First-principles data

CaRh2GaGe (I4mm)
functional: HSE06
density of states within about 0.4 eV of the Fermi level: 0.329 states/eV per atom

Co2MnTa (Fm-3m), (1 1 0) facet, t_film = 6.2 Å
functional: r2SCAN+rVV10
surface energy: 3.12 J/m²

PdFeNb2 (P4/mmm), (1 1 0) facet, t_film = 7.9 Å
functional: PBEsol
work function: 4.25 eV

zinc molybdate (P21/c), niobium dopant on a molybdenum site, 1 out of 4
functional: HSE06
computed widest gap near the Fermi level: 4.675 eV
computed gap between filled and empty levels: 0.736 eV
net spin moment of the cell: 1 μB
largest spin moment on one atom: 0.412 μB
expt.: undoped ZnMoO4 (wolframite, P2/c): band gap = 3.22 eV

Ga20AlCu3Ba6 (C222)
functional: r2SCAN
remark: doubtful
density of states within about 0.4 eV of the Fermi level: 0.332 states/eV per atom

PtRuTa2 (C2/m), (0 0 1) facet, t_film = 4.8 Å
functional: HISS+SOC
computed band gap: 0.00 eV

FeNi4Al (C2/m), (100) surface, 7.6 Å film
functional: HSE06
computed band gap: 0.00 eV

La2NBi (P4/nmm), (100) surface, 4.8 Å film
functional: HSE06
electron affinity: 2.25 eV

CuAu3 (Pm-3m), nickel dopant on a gold site, 1 out of 24
functional: HSE06
remark: doubtful: it includes the strain energy of another functional's geometry
substitution energy: 0.37 eV

KNaTeBr6 (P312)
functional: PET-OMat-S (machine-learned potential)
elastic constant C44: 3.61 GPa
Poisson's ratio (Hill average): 0.329
longitudinal speed of sound in a polycrystal: 2.019 km/s
transverse speed of sound in a polycrystal: 1.019 km/s
elastic Debye temperature: 100.3 K

RhIr2Nb (P4/mmm), molybdenum dopant on a niobium site, 1 out of 8
functional: PBEsol
substitution energy: 1.32 eV

AgAu3Hg4SeS3 (P1)
functional: PET-MAD-S 1.6 (machine-learned potential)
shear modulus (Hill average): 5.50 GPa
Young's modulus (Hill average): 15.51 GPa
highest zone-centre vibration of the computed cell: 334.2 cm⁻¹
energy of mixing from AgAu3Hg4S4 and AgAu3Hg4Se4 in the P-1 structure: 1.407 meV/atom
Poisson's ratio (Hill average): 0.411
longitudinal speed of sound in a polycrystal: 1.994 km/s

In2Ca2S5 (P-3m1), two-dimensional (2D) nanosheet, layer count 2
functional: HSE06+D3
computed band gap: 1.77 eV

Sn3ZrSe8 (P2/m), two-dimensional (2D) nanosheet, number of layers: 1
functional: LDA
ionization potential: 6.36 eV

Ni2LaMgSi2 (P-3m1), (11-20) facet, t_film = 6.1 Å
functional: PBEsol+DMFT
largest lasting moment of a d shell in the paramagnet: 0.059 μB
largest instantaneous moment of a d shell: 0.959 μB
mass enhancement of the quasiparticles: 1.107

In2Sc4O (I4/mmm)
functional: vdW-DF
computed band gap: 0.00 eV

barium trisulfide (Aea2), (1 0 0) facet, t_film = 6.8 Å
functional: r2SCAN
surface energy: 0.30 J/m²

PdLi2Br6 (P-31m), neutral lithium vacancy, calculated in a cell of 27 atoms
functional: r2SCAN+rVV10
net spin moment of the cell: 0.995 μB
largest spin moment on one atom: 0.116 μB

BiSnAu (F-43m), neutral gold-on-tin antisite defect, 24-atom supercell, elemental reference states
functional: SevenNet-l3i5 (machine-learned potential)
defect formation energy: -0.01 eV

Sc2InAlC (P4/mmm)
functional: PBEsol
bulk modulus: 111 GPa

PdBaAs, (11-20)-oriented slab, thickness ~9 Å, Co replacing the outermost Pd atoms
functional: PBEsol
work function: 3.14 eV

Cu4Ag3 (I4/mmm), (1 0 0) facet, t_film = 5.7 Å
functional: HSE12s
computed band gap: 0.00 eV

Mg2Ge2SbAs2P (C2)
functional: HSE06
bulk modulus: 59 GPa

CuPdHf (I4mm), (1 1 0) facet, t_film = 14.3 Å
functional: PBEsol
work function: 4.45 eV